We ran transition-state theory on r2SCAN+rVV10 on an individual N atom on the (111) surface of Al (remark: this method missed its lab check on barriers) and found that its rate per path of hopping in the easiest direction (25 °C) is 0.37 s⁻¹, its rate per path of hopping in the easiest direction (100 °C) is 200 s⁻¹, its rate per path of hopping in the easiest direction (250 °C) is 270000 s⁻¹ and its rate per path of hopping in the easiest direction (400 °C) is 1.5e+07 s⁻¹.
We ran transition-state theory on RPBE with r2SCAN+rVV10's prefactor on a lone Ir adatom on Ir(111) capped with one pseudomorphic Pt monolayer (remark: not checked against measurements; functionals disagree on its spin; the added element's arrangement is assumed) and found that its rate per path of hopping in the easiest direction (25 °C) is 1.4e+08 s⁻¹, its rate per path of hopping in the easiest direction (100 °C) is 9.6e+08 s⁻¹, its rate per path of hopping in the easiest direction (250 °C) is 8.3e+09 s⁻¹ and its rate per path of hopping in the easiest direction (400 °C) is 2.7e+10 s⁻¹.
We ran transition-state theory on rev-vdW-DF2 with r2SCAN+rVV10's prefactor on an isolated Mo adatom on a 1T-HfS2 monolayer (remark: the same calculation in r2SCAN+rVV10 missed its lab check on barriers; assumes that the spin changes freely along the path) and found that its rate per path of hopping in the easiest direction (25 °C) is 9.4e-13 s⁻¹, its rate per path of hopping in the easiest direction (100 °C) is 9.2e-08 s⁻¹, its rate per path of hopping in the easiest direction (250 °C) is 0.045 s⁻¹ and its rate per path of hopping in the easiest direction (400 °C) is 65 s⁻¹.
We ran transition-state theory on r2SCAN+rVV10 with RPBE's prefactor on an individual B atom on the (0001) surface of Co (remark: this method missed its lab check on barriers) and found that its rate per path of hopping in the easiest direction (25 °C) is 1.9e+10 s⁻¹, its rate per path of hopping in the easiest direction (100 °C) is 6.3e+10 s⁻¹ and its rate per path of hopping in the easiest direction (250 °C) is 2.6e+11 s⁻¹.
We ran transition-state theory on RPBE with r2SCAN+rVV10's prefactor on an isolated Mo adatom on Ru(0001) whose top layer contains Zr at a fraction of 1/4 (remark: not checked against measurements; the added element's arrangement is assumed) and found that its rate per path of hopping in the easiest direction (25 °C) is 2.1e-21 s⁻¹, its rate per path of hopping in the easiest direction (100 °C) is 1.1e-14 s⁻¹, its rate per path of hopping in the easiest direction (250 °C) is 4.7e-07 s⁻¹ and its rate per path of hopping in the easiest direction (400 °C) is 0.0081 s⁻¹.
When an isolated Cu adatom on Cu(111) with 0.25 ML N is calculated with transition-state theory on RPBE with r2SCAN+rVV10's prefactor (remark: not checked against measurements; the added element's arrangement is assumed), the rate per path of hopping in the easiest direction (25 °C) is 9.7 s⁻¹, the rate per path of hopping in the easiest direction (100 °C) is 2400 s⁻¹, the rate per path of hopping in the easiest direction (250 °C) is 1.2e+06 s⁻¹ and the rate per path of hopping in the easiest direction (400 °C) is 4e+07 s⁻¹.
When a single Ni adatom on θ-TaN(0001), with a full layer of NH in the places of the next N is calculated with transition-state theory on RPBE with rev-vdW-DF2's prefactor (remark: the same calculation in r2SCAN+rVV10 missed its lab check on barriers; an idealized termination), the rate per path of hopping in the easiest direction (25 °C) is 1400 s⁻¹, the rate per path of hopping in the easiest direction (100 °C) is 130000 s⁻¹, the rate per path of hopping in the easiest direction (250 °C) is 2.4e+07 s⁻¹ and the rate per path of hopping in the easiest direction (400 °C) is 4.2e+08 s⁻¹.
When a single Ni adatom on clean tetragonal W2N(001) (β-Mo2N structure) is calculated with transition-state theory on rev-vdW-DF2 (remark: the same calculation in r2SCAN+rVV10 missed its lab check on barriers; the adatom is metastable, as it's lower once it enters or rearranges the surface; the surface is metastable, as it has a lower form), the rate per path of hopping in the easiest direction (25 °C) is 1.8e-06 s⁻¹, the rate per path of hopping in the easiest direction (100 °C) is 0.0074 s⁻¹, the rate per path of hopping in the easiest direction (250 °C) is 98 s⁻¹ and the rate per path of hopping in the easiest direction (400 °C) is 19000 s⁻¹.
When a lone Ti ad-atom directly on AlN(10-10), with no layer in between is calculated with transition-state theory on PBEsol with r2SCAN+rVV10's prefactor (remark: the same calculation in r2SCAN+rVV10 missed its lab check on barriers; the adatom is metastable, as it's lower once it enters or rearranges the surface; assumes that the spin changes freely along the path), the rate per path of hopping in the easiest direction (25 °C) is 0.00037 s⁻¹, the rate per path of hopping in the easiest direction (100 °C) is 0.72 s⁻¹, the rate per path of hopping in the easiest direction (250 °C) is 4000 s⁻¹ and the rate per path of hopping in the easiest direction (400 °C) is 490000 s⁻¹.
We ran transition-state theory on r2SCAN+rVV10 on a single In adatom on bare InAs(110) (remark: this method missed its lab check on barriers) and found that its rate per path of hopping in the easiest direction (25 °C) is 8.9e+08 s⁻¹, its rate per path of hopping in the easiest direction (100 °C) is 3.9e+09 s⁻¹, its rate per path of hopping in the easiest direction (250 °C) is 2.1e+10 s⁻¹ and its rate per path of hopping in the easiest direction (400 °C) is 5.2e+10 s⁻¹.
When a single Ni adatom on bare TiN(111), ending in Ti is calculated with transition-state theory on RPBE with rev-vdW-DF2's prefactor (remark: the same calculation in r2SCAN+rVV10 missed its lab check on barriers; the program warned about an electronic state; the slab's magnetism may be an artefact; only a scale, as the barrier is under 3 kT), the rate per path of hopping in the easiest direction (250 °C) is 1e+11 s⁻¹ and the rate per path of hopping in the easiest direction (400 °C) is 2e+11 s⁻¹.
We ran transition-state theory on PBEsol on a single ruthenium adatom on titanium (0001) subjected to 1.5% in-plane biaxial compression (remark: not checked against measurements; the program warned about an electronic state) and found that its rate per path of hopping in the easiest direction (25 °C) is 5.1e+06 s⁻¹, its rate per path of hopping in the easiest direction (100 °C) is 7e+07 s⁻¹, its rate per path of hopping in the easiest direction (250 °C) is 1.4e+09 s⁻¹ and its rate per path of hopping in the easiest direction (400 °C) is 7.3e+09 s⁻¹.
When Ni adatom on Ni(111), ε_biax = +1.5% is calculated with transition-state theory on RPBE (remark: not checked against measurements; only a scale, as the barrier is under 3 kT), the rate per path of hopping in the easiest direction (100 °C) is 1.2e+11 s⁻¹, the rate per path of hopping in the easiest direction (250 °C) is 2.8e+11 s⁻¹ and the rate per path of hopping in the easiest direction (400 °C) is 4.5e+11 s⁻¹.
We ran transition-state theory on r2SCAN+rVV10 on an isolated Mo adatom on two pseudomorphic Nb layers grown on Mo(110) (remark: not checked against measurements; the added element's arrangement is assumed) and found that its rate per path of hopping in the easiest direction (25 °C) is 4.1e+07 s⁻¹, its rate per path of hopping in the easiest direction (100 °C) is 3.5e+08 s⁻¹, its rate per path of hopping in the easiest direction (250 °C) is 4.1e+09 s⁻¹ and its rate per path of hopping in the easiest direction (400 °C) is 1.6e+10 s⁻¹.
When a single Ag adatom on a pseudomorphic monolayer Ag film on W(110) is calculated with transition-state theory on RPBE with r2SCAN+rVV10's prefactor (remark: not checked against measurements; the clean slab's structure differs between functionals; the added element's arrangement is assumed), the rate per path of hopping in the easiest direction (25 °C) is 2.5e+09 s⁻¹, the rate per path of hopping in the easiest direction (100 °C) is 9.1e+09 s⁻¹ and the rate per path of hopping in the easiest direction (250 °C) is 3.9e+10 s⁻¹.
We ran transition-state theory on PBEsol with r2SCAN+rVV10's prefactor on a single adatom of Os on a one-layer-thick MoS2 sheet (remark: the same calculation in r2SCAN+rVV10 missed its lab check on barriers) and found that its rate per path of hopping in the easiest direction (25 °C) is 2.8e-14 s⁻¹, its rate per path of hopping in the easiest direction (100 °C) is 7e-09 s⁻¹, its rate per path of hopping in the easiest direction (250 °C) is 0.010 s⁻¹ and its rate per path of hopping in the easiest direction (400 °C) is 26 s⁻¹.